Ba2BiMn2Sb3 (Immm), +1.5% biaxial strain in the (001) plane
functional: DFT-PBE
longest Sb bond length in the first coordination shell: 3.247 Å
perpendicular strain ε_⊥ along the (001) normal: -1.360 %